DFT results

| Compound | Space group | Case | Functional | low-frequency dielectric constant used as input to AMSET | Effective POP energy [meV] |
|---|---|---|---|---|---|
| GaZnHgCuTe4 | I-4, tetragonal | temperature: 600, bands: hse06, carriers: holes, doping: 19 | phonons at Γ and the response to a field (r2SCAN) | 15.0 | 14 |
| Ba2PtTe | Fm-3m | temperature: 600, bands: hse06, carriers: electrons, doping: 19 | phonons at Γ and the response to a field (r2SCAN+rVV10) | 50.3 | 10 |
| Sn4AlGaRb2 | P2_1, monoclinic | - | phonons at Γ and the response to a field (r2SCAN) | 21.8 | 6 |
| Sn2SbTe2 | R3m | temperature: 300, bands: hse06, carriers: electrons, doping: 19 | phonons at Γ and the response to a field (r2SCAN+rVV10) | 111.1 | 15 |
| AlAuSiTe4 | I-4, tetragonal | temperature: 600, bands: hse06, carriers: holes, doping: 19 | phonons at Γ and the response to a field (r2SCAN+rVV10) | 12.3 | 25 |
| Ga2Te5 | I4/m | temperature: 600, bands: hse06, carriers: holes, doping: 19 | phonons at Γ and the response to a field (r2SCAN+rVV10) | 22.0 | 19 |
| VAuCu2Se4 | P-42c, tetragonal | - | phonons at Γ and the response to a field (r2SCAN) | 8.7 | 18 |
| perovskite SnBaO3 | - | - | phonons at Γ and the response to a field (r2SCAN) | 18.3 | 56 |
| Ga2ZnGeO6 | R3, rhombohedral | temperature: 300, bands: hse06, carriers: electrons, doping: 19 | phonons at Γ and the response to a field (r2SCAN) | 15.0 | 74 |
| GaAsO4 | I41md | temperature: 300, bands: hse06, carriers: electrons, doping: 19 | phonons at Γ and the response to a field (r2SCAN) | 20.8 | 73 |
| ZnMgSb4 | Pc, monoclinic | temperature: 900, bands: hse06, carriers: holes, doping: 19 | phonons at Γ and the response to a field (r2SCAN) | 12.1 | 21 |
| Sn3TeSe2 | Pnma | temperature: 600, bands: hse06, carriers: electrons, doping: 19 | phonons at Γ and the response to a field (r2SCAN+rVV10) | 34.7 | 19 |
| In6S7 | P2_1/m, monoclinic | - | phonons at Γ and the response to a field (r2SCAN) | 38.7 | 21 |
| IrRhTiHfLi2GeSi | R3m, rhombohedral | temperature: 900, bands: hse06, carriers: holes, doping: 19 | phonons at Γ and the response to a field (r2SCAN) | 28.3 | 31 |
| AuCu3O2 | I4_132, cubic | temperature: 600, bands: hse06, carriers: electrons, doping: 19 | phonons at Γ and the response to a field (r2SCAN+U) | 8.4 | 27 |
| PbI2 | P6_3/mmc, hexagonal | temperature: 600, bands: hse06, carriers: holes, doping: 19 | phonons at Γ and the response to a field (r2SCAN+rVV10) | 11.0 | 14 |